DFT results

At the SevenNet-l3i5 (machine-learned potential) level, a (100)-oriented surface of InBi (#129) (9.8 Å thick layer) shows a specific surface energy of 0.3 J m-2. At the r2SCAN+SOC level, Au$_5$AgGa (#123) shows an average DOS within approximately ±0.4 eV of the Fermi level of 0.282 states/eV per atom.